Simulation summary

According to r²SCAN, HfZrZnIn in P4mm has a density ρ of 9.433 g/cm^3, a mean nearest-neighbour distance of 2.926 Å, a lattice parameter a of 3.066 Å, a c-axis length of 8.424 Å and a mean Zr-site bond distance (CN = 12) of 3.051 Å.

According to r²SCAN, Mg2NiZn in Fm-3m has a density ρ of 4.699 g/cm^3, a mean nearest-neighbour distance of 2.706 Å, a lattice parameter a of 6.250 Å and a mean Zn-site bond distance (CN = 8) of 2.706 Å.

At the HSE level, Pb2BiNbO6 in C2/m shows a density ρ of 8.997 g/cm^3, a mean nearest-neighbour distance of 2.119 Å, a lattice parameter a of 10.05 Å, a lattice parameter b of 5.872 Å, a c-axis length of 6.141 Å and an angle between the a and c axes of the conventional cell of 124.2 deg.

In experiments on CaC2 (I4/mmm), the density is 2.22 g/cm³ (specific gravity). According to r²SCAN+rVV10, calcium acetylide in P42/mnm has a density ρ of 2.084 g/cm^3, a mean nearest-neighbour distance of 1.658 Å, a lattice parameter a of 4.387 Å, a c-axis length of 5.307 Å and a mean Ca-site bond distance (CN = 2) of 2.478 Å.